Computed values

| Formula | Space group | System | Functional | Result |
|---|---|---|---|---|
| LiZn3Ga | Cmcm | - | r²SCAN+rVV10 | heat of formation -0.1 eV per atom |
| ThPdTe2 | P3m1, trigonal | - | r²SCAN+rVV10 | heat of formation -1.1 eV per atom |
| Bi3Rb2 | Immm, orthorhombic | - | r²SCAN+rVV10 | net magnetic moment μ 0.0 μB per atom |
| AgGe3Te4 | Pm, monoclinic | - | r²SCAN+rVV10 | calculated band gap 0.0 eV |
| ZnPr4Si3 | Pmm2, orthorhombic | - | r2SCAN meta-GGA | heat of formation -0.7 eV per atom |
| Sn24Ge7WTe32 | R3m, rhombohedral | - | r²SCAN+rVV10 | bulk elastic modulus 38 GPa |
| CoMn3Si | P213, cubic | (201) surface plane | r2SCAN meta-GGA | surface formation energy 2.0 J/m^2 |
| CrMnTeO6 | P21212, orthorhombic | (001) surface plane | r²SCAN+U+rVV10 | VBM depth below vacuum 6.9 eV |
| Ga2SrAs2 | P2/m, monoclinic | (210) surface plane | the study of adsorption in HSE06 (starting from r²SCAN's structures) | HSE06 adsorption energy of O 0.10 eV; HSE06 adsorption energy of S -0.41 eV; oxygen adsorption energy minus sulfur adsorption energy with the HSE06 hybrid functional 0.50 eV |
| Sn2Cu2Sr | C2/m, monoclinic | - | r²SCAN+rVV10 | ρ 6.83 g/cm³; formation energy with respect to competing phases 0 meV per atom; cohesion energy 3.82 eV per atom; N(E_F) 0.37 per eV per atom |
| hexagonal MnCsF3 | - | - | r²SCAN+U | atomic volume 17 Å³ per atom |
| InPd5As | P4/mmm, tetragonal | (100) surface plane | r2SCAN meta-GGA | surface formation energy 1.4 J/m^2 |
| ZrHf | P-6m2, hexagonal | (11-22) surface plane | r2SCAN meta-GGA | surface formation energy 2.0 J/m^2 |
| Al6Fe5 | Immm, orthorhombic | - | r2SCAN meta-GGA | bulk elastic modulus 129 GPa |
| In3Cu3O8 | P21/c, monoclinic | - | r2SCAN meta-GGA | calculated lowest direct bandgap 0.74 eV; calculated band gap including spin-orbit coupling 0.70 eV |
| Lu2Au2Sn | P4/mbm | - | r2SCAN meta-GGA | heat of formation -0.9 eV per atom |